Task: estimate the r2SCAN result for FePt2 in P-62m, No. 189.
Answer: CIELAB lightness L* 80, CIE 1976 a* coordinate 4, colour coordinate b* 1 and C*ab 4

Q: What does r2SCAN give for PrPd2Si2 in I4/mmm, No. 139?
A: The V/N is 18 Å³/atom.